Simulation summary

| compound | space group | method | ρλ product along the least favorable axis [×10⁻¹⁶ Ω m²] |
|---|---|---|---|
| FeAl6 | Cmcm | r²SCAN | 58.8 |
| intermetallic Ta<sub>2</sub>Cu | I4/mmm | r²SCAN | 15.3 |
| NiZr<sub>6</sub>N<sub>4</sub> (nickel zirconium nitride) | Cmcm | r²SCAN | 26.5 |
| Sc2IrPd | P4/mmm | r²SCAN | 15.7 |
| SrAgZn<sub>2</sub>Ge (strontium silver zinc germanide) | Imm2 | r²SCAN | 17.7 |
| Ca<sub>2</sub>Pd<sub>3</sub>AgSb<sub>4</sub> (calcium palladium silver antimonide) | P-4m2 | r²SCAN | 34.0 |
| CrAl2 | Cmcm | r²SCAN | 307 |
| Cr5B6 | Cmmm | r²SCAN | 22.9 |
| intermetallic Y<sub>2</sub>Pd<sub>3</sub>Ga<sub>5</sub> | Cmc2<sub>1</sub> | r²SCAN | 50.1 |
| YCr<sub>2</sub>Si<sub>2</sub>C | P4/mmm | r²SCAN | 33.9 |
| Sc<sub>2</sub>GeS | R-3m | r²SCAN | 43.7 |
| intermetallic MnPt<sub>3</sub>Ga | C2/c | r²SCAN | 21.6 |